Computed values

At the rev-vdW-DF2 level, the reaction CH3CH2OH* → CH2CH2OH* + H* on Ru(0001) precovered with 2.5 acac per nm² (1.59 nm² cell, acac: acetylacetonate) (remark: this method missed its lab check on clean surfaces' barriers) shows an energy barrier for the surface reaction from the adsorbed initial state of 0.70 eV and an activation energy of the reverse reaction from the separately adsorbed products of 0.44 eV.